First-principles data

According to PBE, tetragonal ordered InP₀.₆As₀.₄ in I4̄m2, #119 has an E_f of -0.23 eV atom⁻¹. According to SevenNet-l3i5 (machine-learned potential), delta′-niobium mononitride in P6₃/mmc, #194 (started as P63/mmc (form 2)) has an E_f of -1.07 eV atom⁻¹. Experimentally, NbN (phase not stated) has a formation enthalpy of -56.2 kcal/mol, or -1.22 eV/atom (298 K). According to SevenNet-0 (machine-learned potential), monoclinic ordered PtCoGe₀.₅Si₁.₅ in Pm, #6 has an E_f of -0.58 eV atom⁻¹. According to SevenNet-l3i5 (machine-learned potential), cubic V₄CN₃ in Pm3̄m, #221 has an E_f of -0.87 eV atom⁻¹. At the PBE level, tetragonal K₄Cd₂CS₂ in P4/mmm, #123 shows an E_f of -0.01 eV atom⁻¹. At the PBE level, orthorhombic Y₂Ni₅Cu₅ in Pmmm, #47 shows an E_f of -0.28 eV atom⁻¹. According to LDA, ZrAlInC in P-6m2 (remark: doubtful: it includes the strain energy of another functional's geometry) has an E_f of -0.31 eV atom⁻¹. According to rev-vdW-DF2, AgAu3S8 in Amm2 has an E_f of 0.04 eV atom⁻¹. At the PBEsol level, monoclinic ordered Mg₀.₅Zn₀.₅GeO₂ in Cm, #8 shows an E_f of -1.52 eV atom⁻¹. According to PBE, trigonal MoCoNiSi₆ in P3m1, #156 (remark: doubtful: it includes the strain energy of another functional's geometry) has an E_f of -0.23 eV atom⁻¹. At the r2SCAN level, hexagonal Lu₂GaP₃ in P6̄m2, #187 shows an E_f of -0.98 eV atom⁻¹. According to WC, orthorhombic GaBP₂ in I2₁2₁2₁, #24 (remark: doubtful: it includes the strain energy of another functional's geometry) has an E_f of -0.25 eV atom⁻¹.